First-principles data

Compound & Space group & System & Theory & Remark & Result \\
\hline
Mg$_8$Pd$_2$Ag$_4$SnSi & C2/m & at 9 GPa & DFT-LDA & - & density of electronic states g(E) within roughly 0.4 eV on either side of the Fermi level 0.267 states/eV per atom \\
PdAgCuO$_4$ & Imma & - & WC & - & density of electronic states g(E) within roughly 0.4 eV on either side of the Fermi level 0.481 states/eV per atom \\
TiWS$_3$Se & P3m1 & with the lattice vectors of NbWS$_3$Se & DFT (PBEsol) & - & density of electronic states g(E) within roughly 0.4 eV on either side of the Fermi level 0.285 states/eV per atom \\
Ni$_2$GeSe$_4$ & Fd$\bar{3}$m & - & DFT (PBEsol) & - & density of electronic states g(E) within roughly 0.4 eV on either side of the Fermi level 0.632 states/eV per atom \\
Sc3SnP2 & P63/mmc & - & HSE06 hybrid DFT & - & density of electronic states g(E) within roughly 0.4 eV on either side of the Fermi level 0.216 states/eV per atom; G$_{VRH}$ 58.55 GPa; Young's modulus E in the Hill approximation 143.8 GPa; elastic stiffness constant C$_{11}$ 155.2 GPa; elastic stiffness constant C$_{12}$ 48.23 GPa; elastic stiffness constant C$_{13}$ 55.58 GPa \\
Pd$_4$In$_3$Sn$_3$ & P2/c & - & DFT (PBEsol) & - & density of electronic states g(E) within roughly 0.4 eV on either side of the Fermi level 0.389 states/eV per atom \\
FeBi$_2$ & I4/mcm & parallel spin configuration & r2SCAN meta-GGA & - & density of electronic states g(E) within roughly 0.4 eV on either side of the Fermi level 0.751 states/eV per atom; spin polarisation in the vicinity of the Fermi level -42.92 %; largest local magnetic moment (spin contribution) 2.899 Bohr magnetons \\
WNbRe2Te8 & Imm2 & - & rev-vdW-DF2 & doubtful: the average over energy may be far from the value at the Fermi level itself, and can even change the other way & density of electronic states g(E) within roughly 0.4 eV on either side of the Fermi level 0.609 states/eV per atom \\
PdPtB & Pmn2$_1$ & - & r2SCAN+rVV10 & - & density of electronic states g(E) within roughly 0.4 eV on either side of the Fermi level 0.250 states/eV per atom \\
Cu$_9$Zn$_2$ & C2/m & - & vdW-DF3-opt2 & - & density of electronic states g(E) within roughly 0.4 eV on either side of the Fermi level 0.291 states/eV per atom \\
LuGa$_3$ & I4/mmm & - & DFT (PBEsol) & - & density of electronic states g(E) within roughly 0.4 eV on either side of the Fermi level 0.465 states/eV per atom \\
Zn$_3$HfSnO$_7$ & I4mm & - & MS-PBEl & - & density of electronic states g(E) within roughly 0.4 eV on either side of the Fermi level 0.309 states/eV per atom \\